Simulation summary

Interstitial hydrogen complexed with carbon replacing aluminum in sapphire (aluminum oxide) (charge -1, spin 1/2, about C1 symmetry, nucleus: Al with 6 O at 1.83 to 2.02 Å, 2.94 Å from the atom with the most spin) was studied in r2SCAN on HSE06 geometries (remark: this charge is never the stable one; the isotropic part lacks core polarization), where its isotropic ²⁷Al hyperfine coupling a equals 7.86 MHz and its axial ²⁷Al hyperfine coupling b (A∥ = a + 2b) equals 1.04 MHz.